Calculated properties

With PBE+D3(BJ), we obtain for ordered In0.5Ga0.5S0.5Se0.5 (P-3m1) (+1.2% biaxial strain in the (0001) plane) a cell length a of 3.845 Å, a unit-cell edge length c of 16.02 Å, a D_calc of 4.785 g cm⁻³, an average nearest-neighbour interatomic distance of 2.522 Å, a shortest In–X distance (X in the first shell) of 2.620 Å and a longest In–X distance (X = first-shell neighbor) of 2.626 Å.
Calculations on SnScGeSbSe5 (P3m1) (+1% biaxial strain in the (0001) plane) with rVV10 yield a calculated lowest direct band-gap energy E_dir of 0.679 eV.
With r2SCAN+D4, we obtain for CuCd2ZnO4 (Amm2) a maximum local spin moment of 0.649 μ_B.
With DFT-LDA, we obtain for SnRuSr2O6 (C2/m) an electronic DOS in a window of about ±0.2 eV centered on the Fermi energy of 0.486 states/eV per atom, a degree of spin polarisation around EF of -95.00 % and a maximum local spin moment of 1.306 μ_B.
Calculations on AlScO3 (R3c) with DFT (PBE) yield a bulk modulus K of 178 GPa. Measurements on AlScO3 (orthorhombic perovskite, Pnma) find a bulk modulus of 218 GPa (298 K).
With PET-MAD-S 1.6 (machine-learned potential), we obtain for Al2In (Cmcm) a formation energy per atom of 0.13 eV atom⁻¹.
With rev-vdW-DF2, we obtain for HgGe2SnTe5 (P3m1) a D_calc of 7.092 g cm⁻³, an average nearest-neighbour interatomic distance of 2.957 Å, a cell length a of 4.292 Å, a unit-cell edge length c of 16.18 Å and a ⟨dNN⟩ (Hg site, 6-fold coordination) of 3.026 Å.
Calculations on Ni2PtIrSi4 (Pm) (-2% biaxial strain in the (100) plane) with MACE-MPA-0 (machine-learned potential) yield an E(ε) − E(0) of 9.282 meV atom⁻¹ and a ⟨σ∥⟩ (tension positive) of -5.567 GPa.
With PBE+U, we obtain for RbMnSe2O6 (P63mc) a cell length a of 5.616 Å and a unit-cell edge length c of 12.71 Å.
Calculations on Cd3Cr4O6F6 (I-43m) with r2SCAN meta-GGA yield a calculated E_CBM − E_VBM over the mesh k-points only (may exceed the true Eg, taken as 0 if below 0.1 eV) of 1.72 eV.
Calculations on CsRbMgSe2 (P-4m2) with DFT (PBEsol) yield a conduction-band effective mass of 0.30 m_0.
With DFT (PBEsol), we obtain for Ni3Mg4 (C2/m) (-3% biaxial strain in the (001) plane) an electronic DOS in a window of about ±0.2 eV centered on the Fermi energy of 0.606 states/eV per atom, an E(ε) − E(0) of 6.371 meV atom⁻¹ and a ⟨σ∥⟩ (tension positive) of -2.022 GPa.